Calculated properties

reaction Hf(N(CH3)2)3(NH3)(Cp)* → Hf(HN(CH3)2)(N(CH3)2)2(NH2)(Cp)* on Hf/N-terminated HfN(100) by harmonic transition-state theory on RPBE//rev-vdW-DF2 (remark: a much lower path may exist) => log10 of the rate constant of the forward reaction in s⁻¹ at 200 °C 1.2, log10 of the rate constant of the forward reaction in s⁻¹ at 300 °C 3.3, log10 of the rate constant of the forward reaction in s⁻¹ at 400 °C 4.7, decadic logarithm of the backward rate coefficient in s⁻¹ at 300 °C -3.8
4H-carborundum (P63mc, #186), complex formed by F incorporated on the C sublattice and vanadium incorporated on the Si sublattice, 4H polytype, charge 0, spin 1, on the hexagonal site of Si and the quasi-cubic site of C, about Cs symmetry, nucleus: C with 3 Si at 1.85 to 1.87 Å and 1 V at 2.01 Å, 2.01 Å from the atom with the most spin, mean of 2 alike by HSE06 => smallest-magnitude principal value of the ¹³C hyperfine tensor -13.6 MHz, principal ¹³C hyperfine coupling constant of intermediate magnitude -14.6 MHz, largest-magnitude principal value of the ¹³C hyperfine tensor -15.2 MHz, core-polarization contribution to the ¹³C isotropic hyperfine coupling constant 2.49 MHz
trigonal tantalum heminitride (P-31m, #162), S at an interstitial site (S_{i}), host N forced off its site and replaced there by S, exposed to 1 bar H2S + 1 bar H2, compound formation suppressed by r2SCAN+rVV10 on rescaled r2SCAN geometries (remark: not checked against measurements; the lowest interstitial has a host atom off its site, which may take a high barrier to reach; in the undisturbed crystal it would dissolve less, bind to vacancies more strongly and perhaps move faster) => common logarithm of the equilibrium S-to-host atom ratio in solid solution at 100 °C -40.7, common logarithm of the equilibrium S-to-host atom ratio in solid solution at 400 °C -24.0, common logarithm of the equilibrium S-to-host atom ratio in solid solution at 800 °C -16.1
magnesium and tungsten co-doped GaN, rocksalt phase, at 25% and 8.33% of the cation sites, respectively, no applied stress, one SQS realization with cell contents Ga32Mg12W4N48 by r2SCAN+rVV10 => ECN of Ga 5.7, mean bond length at Ga sites 2.104 Å, ECN of Mg 5.9, mean bond length at Mg sites 2.185 Å, ECN of W 4.9, mean bond length at W sites 1.985 Å